First-principles data

amorphous SiO2 with 4.1 OH per nm², etch step (*O)3Si(OH) + HF(g) + HF(g) → (*O)3SiF + HF(g) + H2O(g) (HF replacing OH, with a second HF as the proton's relay), at a site where one Si atom starts bonded to O at 1.60, O at 1.63, O at 1.64, O at 1.64 Å, 1.45 nm² cell / RPBE//r2SCAN+rVV10 (remark: not checked against measurements; one patch of a glass that a learned potential made; one site of one small amorphous model; the surface is metastable, as it has a lower form) / E_coads of both molecules before reaction (negative if bound): -0.70 eV / energy of reaction between the separated reactants and the separated products: -0.34 eV / energy of the adsorbed product state with respect to the separated reactants: -1.12 eV / co-desorption energy of the two gaseous products: 0.78 eV
amorphous InGaZnO4 of low density (5.24 g/cm³), O atom (bonded to 1 In, 1 Ga and 1 Zn; 3.37 Å from the defect) at an O vacancy (charge 0; the missing O was bonded to 1 In and 3 Zn; nearest metals Zn at 1.8 Å, In at 1.9 Å, Zn at 2.3 Å and Zn at 2.7 Å) / LAK on r2SCAN geometries (remark: such values missed their lab check; a learned potential made the glass) / ¹⁷O quadrupolar coupling constant C_Q: 4.95 MHz
amorphous HfO2 with 6.7 OH per nm², reaction O-[C6H15Si]* + HfCp(NMe2)3 → O-Hf(C5H5)(NMe2)2* + [C6H15Si]NMe2 (HfCp(NMe2)3 = (cyclopentadienyl)tris(dimethylamido)hafnium) at a full inhibitor layer of butyl(dimethylamino)dimethylsilane (bound by SiMe2(nBu)(NMe2) + H* → SiC6H15* + C2H7N; 2.5 per nm²), 1.19 nm² cell, gas at 10 Pa / transition-state theory on optB88-vdW//r2SCAN+rVV10 (remark: not checked against measurements; from a constrained structure, not a true saddle; one patch of a glass that a learned potential made; the final products' energy is unknown; with estimated vibrations) / log10 of the site-normalised net rate (s⁻¹) at 150 °C, parallel reactions not considered: -48.8 / log10 of the site-normalised net rate (s⁻¹) at 250 °C, parallel reactions not considered: -40.8 / log10 of the site-normalised net rate (s⁻¹) at 350 °C, parallel reactions not considered: -35.4